Task: estimate the AM05 result for a (100)-oriented tetragonal strontium zinc bismuth antimonide SrZnBiSb surface in I4/mmm, no. 139 (11.2 Å film) (remark: doubtful: it includes the strain energy of another functional's geometry).
Answer: surface energy 0.65 J/m²

Task: estimate the SevenNet-l3i5 (machine-learned potential) result for a (100)-oriented tetragonal scandium niobium silicide ScNb2Si2 surface in P4/mbm, no. 127 (6.9 Å film).
Answer: surface energy 1.96 J/m²

Q: What does r²SCAN give for the (100) surface of Ni3Al2 in Fdd2 (4.2 Å film)?
A: The surface energy is 2.05 J/m².

Task: estimate the HSE result for a (001)-oriented orthorhombic hafnium molybdenum germanide HfMoGe surface in Pnma, no. 62 (8.3 Å film) (remark: doubtful: it includes the strain energy of another functional's geometry).
Answer: surface energy 2.42 J/m²